[r2SCAN on r2SCAN+rVV10 geometries] adsorbate-free Ru(0001), C atom (in C2H6FSi; bonded to 3 H and Si; one of 2 alike) of reacted SiMe3F (split into C2H6FSi (on Ru) and CH3 (on Ru)), at a coverage of 0.99/nm² (remark: other products may be lower): ground-state q_Bader(C) = -0.75 e, net Bader charge of the core-ionized carbon atom, core-hole charge included = -1.40 e, increase in the adsorbate's Bader electron population with the core hole (an overestimate of the charge transfer) = 0.57
[r2SCAN on r2SCAN+rVV10 geometries] clean Si(100)-p(2×2) with buckled dimers, C atom (bonded to 3 H and N; one of 10 alike) of intact adsorbed Ta(NMe2)5, at a coverage of 0.85/nm² (remark: partly dissociated, with a bond stretched by over 18%; at best metastable, as a reacted form is lower): ground-state q_Bader(C) = 0.33 e, net Bader charge of the core-ionized carbon atom, core-hole charge included = -0.79 e, increase in the adsorbate's Bader electron population with the core hole (an overestimate of the charge transfer) = 0.23, peak-to-peak variation of the initial-state carbon 1s shift among like atoms = 1.19 eV
[r2SCAN on r2SCAN+rVV10 geometries] bare β-Si3N4(0001), C atom (bonded to H and 2 C) of intact adsorbed aniline, coverage 0.67 per nm² (remark: the surface is metastable, as it has a lower form): ground-state q_Bader(C) = 0.17 e, net Bader charge of the core-ionized carbon atom, core-hole charge included = -1.20 e, increase in the adsorbate's Bader electron population with the core hole (an overestimate of the charge transfer) = 0.37
[r2SCAN on r2SCAN+rVV10 geometries] hydroxyl-covered monoclinic HfO2(-111) with OH densities of 2.3 nm⁻² (terminal) and 2.3 nm⁻² (bridging), C atom (in C2F3O2; bonded to 3 F and C) of reacted CF3COOH (split into C2F3O2 (on Hf) and H (on O)), at a coverage of 0.76/nm² (remark: other products may be lower): ground-state q_Bader(C) = 1.88 e, net Bader charge of the core-ionized carbon atom, core-hole charge included = 0.94 e, increase in the adsorbate's Bader electron population with the core hole (an overestimate of the charge transfer) = 0.14
[r2SCAN meta-GGA] Ir (Fm-3m), interstitial C at the intrinsic stacking fault on (111): QTAIM charge of C at the energetically most favorable site in the fault = -0.69 e, nearest-neighbour distance of C at the lowest-energy site in the fault = 2.031 Å, Bader charge on C in the bulk-like region far from the fault = -0.67 e, distance between C and its closest neighboring atom, far from the fault = 2.032 Å, relaxation volume Ω_rel in the bulk-like region distant from the fault = 8.2 Å³
[r2SCAN on r2SCAN+rVV10 geometries] adsorbate-free Mo(110), C atom (bonded to O and 2 C, and to Mo of the surface) of intact adsorbed acetylacetone (enol), at a coverage of 0.89/nm²: ground-state q_Bader(C) = 0.38 e, net Bader charge of the core-ionized carbon atom, core-hole charge included = -0.65 e, increase in the adsorbate's Bader electron population with the core hole (an overestimate of the charge transfer) = 0.84
[r2SCAN meta-GGA] 4H-SiC, B_{C}–N_{C} center, polytype 4H, defect charge 0, on two C sites with C–Si distances of 1.89 Å (×4) and 1.88–1.90 Å (×4), respectively: Bader charge on a single C atom at 3.8 Å from the defect centre = -2.73 e, avg. Bader charge (2 C sites, 4.0 Å from defect center) = -2.73 e, avg. Bader charge (2 C sites, 4.4 Å from defect center) = -2.73 e
[r2SCAN on r2SCAN+rVV10 geometries] adsorbate-free W(110), C atom (bonded to H and 2 C, and to W of the surface; C-C 1.43 to 1.46 Å, C-surface W 2.52 Å; one of 3 alike) of intact adsorbed benzene, at a coverage of 0.88/nm²: ground-state q_Bader(C) = -0.26 e, net Bader charge of the core-ionized carbon atom, core-hole charge included = -1.24 e, increase in the adsorbate's Bader electron population with the core hole (an overestimate of the charge transfer) = 0.81, peak-to-peak variation of the initial-state carbon 1s shift among like atoms = 0.08 eV
[r2SCAN on r2SCAN+rVV10 geometries] amorphous SiO2 with 4.1 Si-CH3 groups/nm², C atom (in C11H20O2; bonded to O and 2 C, and to C of the surface) of reacted 2,2,6,6-tetramethyl-3,5-heptanedione (enol) (turned into C12H23O2 (with CH3 from the slab, on Si)), at a coverage of 0.34/nm² (remark: one small patch, and a learned potential made the glass; other products may be lower): ground-state q_Bader(C) = 0.49 e, net Bader charge of the core-ionized carbon atom, core-hole charge included = -0.51 e, increase in the adsorbate's Bader electron population with the core hole (an overestimate of the charge transfer) = 0.58
[r2SCAN on r2SCAN+rVV10 geometries] gaseous formic acid (HCOOH), C atom (bonded to H and 2 O), isolated molecule: ground-state q_Bader(C) = 1.64 e, net Bader charge of the core-ionized carbon atom, core-hole charge included = 0.56 e
[r2SCAN on r2SCAN+rVV10 geometries] CoSi2(111) (bare, Si-Co-Si termination), C atom (in C3H5O; bonded to O and C, and to Co of the surface) of reacted EtCOOH (split into C3H5O (on Co and Si) and OH (on Si)), at a coverage of 0.91/nm² (remark: other products may be lower): ground-state q_Bader(C) = 0.45 e, net Bader charge of the core-ionized carbon atom, core-hole charge included = -0.37 e, increase in the adsorbate's Bader electron population with the core hole (an overestimate of the charge transfer) = 1.11
[r2SCAN on r2SCAN+rVV10 geometries] clean monoclinic ZrO2(-111) surface, C atom (in C2H6N; bonded to 3 H and N; 1.3 Å above the adsorbate-free surface's top heavy atom) of the adsorbed product of the step SiMe3(NMe2) → SiMe3* + NMe2*, at a coverage of 0.75/nm² (remark: the product may have lower forms): ground-state q_Bader(C) = 0.33 e, net Bader charge of the core-ionized carbon atom, core-hole charge included = -0.78 e, increase in the adsorbate's Bader electron population with the core hole (an overestimate of the charge transfer) = 0.21